With GFN1-xTB (tight binding), we obtain for Ge2 Si2 Sn1 [Cm] (-2% (100) biaxial strain) a cell volume per atom of 24 Å³ per atom.